dimolybdenum carbide [Pbcn, no. 60], interstitial hydrogen (H_i) diffusion, tunneling neglected, direction not specified by r²SCAN + harmonic transition-state theory (remark: not checked against measurements) => ratio of deuterium's diffusivity to hydrogen's (100 °C) 1.45, ratio of deuterium's diffusivity to hydrogen's (400 °C) 0.95, ratio of deuterium's diffusivity to hydrogen's (800 °C) 0.81
Co [P63/mmc], H migration by the interstitial mechanism, ferromagnetic, no tunneling, direction unspecified by RPBE + harmonic transition-state theory (remark: this method missed its lab check on activation energies) => ratio of deuterium's diffusivity to hydrogen's (100 °C) 1.19, ratio of deuterium's diffusivity to hydrogen's (400 °C) 0.89, ratio of deuterium's diffusivity to hydrogen's (800 °C) 0.78
Hf [P63/mmc], H migration by the interstitial mechanism, no tunneling, direction unspecified by r²SCAN + harmonic transition-state theory (remark: this method missed its lab check on activation energies) => ratio of deuterium's diffusivity to hydrogen's (100 °C) 0.80, ratio of deuterium's diffusivity to hydrogen's (400 °C) 0.79, ratio of deuterium's diffusivity to hydrogen's (800 °C) 0.75
gold [Fm-3m, no. 225], interstitial hydrogen (H_i) diffusion, quantum tunnelling not included by r²SCAN + harmonic transition-state theory (remark: this method missed its lab check on activation energies) => ratio of deuterium's diffusivity to hydrogen's (100 °C) 0.69, ratio of deuterium's diffusivity to hydrogen's (400 °C) 0.71, ratio of deuterium's diffusivity to hydrogen's (800 °C) 0.71
rhenium [P63/mmc, no. 194], interstitial hydrogen (H_i) diffusion, tunneling neglected, direction not specified by r²SCAN + harmonic transition-state theory (remark: this method missed its lab check on activation energies) => ratio of deuterium's diffusivity to hydrogen's (100 °C) 1.77, ratio of deuterium's diffusivity to hydrogen's (400 °C) 1.06, ratio of deuterium's diffusivity to hydrogen's (800 °C) 0.85
platinum dialuminide [Fm-3m, no. 225], interstitial hydrogen (H_i) diffusion, quantum tunnelling not included by r²SCAN + harmonic transition-state theory (remark: not checked against measurements; the saddle has a very soft mode, so its vibrations are rough) => ratio of deuterium's diffusivity to hydrogen's (100 °C) 0.66, ratio of deuterium's diffusivity to hydrogen's (400 °C) 0.69, ratio of deuterium's diffusivity to hydrogen's (800 °C) 0.70
tantalum hemicarbide [P-3m1, no. 164], interstitial hydrogen (H_i) diffusion, tunneling neglected, direction not specified by r²SCAN + harmonic transition-state theory (remark: not checked against measurements) => ratio of deuterium's diffusivity to hydrogen's (100 °C) 0.86, ratio of deuterium's diffusivity to hydrogen's (400 °C) 0.82, ratio of deuterium's diffusivity to hydrogen's (800 °C) 0.77
osmium [P63/mmc, no. 194], interstitial hydrogen (H_i) diffusion, tunneling neglected, direction not specified by r²SCAN + harmonic transition-state theory (remark: this method missed its lab check on activation energies) => ratio of deuterium's diffusivity to hydrogen's (100 °C) 1.62, ratio of deuterium's diffusivity to hydrogen's (400 °C) 1.02, ratio of deuterium's diffusivity to hydrogen's (800 °C) 0.84
vanadium [Im-3m, no. 229], interstitial hydrogen (H_i) diffusion, quantum tunnelling not included by r²SCAN + harmonic transition-state theory (remark: this method missed its lab check on activation energies; run without spin, though r2SCAN would give the crystal moments; rough, as the barrier is comparable to kT) => ratio of deuterium's diffusivity to hydrogen's (100 °C) 0.58, ratio of deuterium's diffusivity to hydrogen's (400 °C) 0.67, ratio of deuterium's diffusivity to hydrogen's (800 °C) 0.70
IrAl [Pm-3m], H migration by the interstitial mechanism, no tunneling by r²SCAN + harmonic transition-state theory (remark: not checked against measurements; the real crystal is probably full of vacancies, unlike this ideal one; most of the impurity would be trapped at vacancies, so a measured diffusivity would be lower) => ratio of deuterium's diffusivity to hydrogen's (100 °C) 0.92, ratio of deuterium's diffusivity to hydrogen's (400 °C) 0.79, ratio of deuterium's diffusivity to hydrogen's (800 °C) 0.74
copper [Fm-3m, no. 225], interstitial hydrogen (H_i) diffusion, quantum tunnelling not included by r²SCAN + harmonic transition-state theory (remark: this method missed its lab check on activation energies) => ratio of deuterium's diffusivity to hydrogen's (100 °C) 1.19, ratio of deuterium's diffusivity to hydrogen's (400 °C) 0.87, ratio of deuterium's diffusivity to hydrogen's (800 °C) 0.78
TiAl3 [I4/mmm], H migration by the interstitial mechanism, no tunneling, direction unspecified by r²SCAN + harmonic transition-state theory (remark: not checked against measurements) => ratio of deuterium's diffusivity to hydrogen's (100 °C) 0.89, ratio of deuterium's diffusivity to hydrogen's (400 °C) 0.78, ratio of deuterium's diffusivity to hydrogen's (800 °C) 0.74
divanadium nitride [P-31m, no. 162], interstitial hydrogen (H_i) diffusion, tunneling neglected, direction not specified by r²SCAN + harmonic transition-state theory (remark: not checked against measurements; reaching this path from the most stable site may cost more) => ratio of deuterium's diffusivity to hydrogen's (100 °C) 1.33, ratio of deuterium's diffusivity to hydrogen's (400 °C) 0.94, ratio of deuterium's diffusivity to hydrogen's (800 °C) 0.80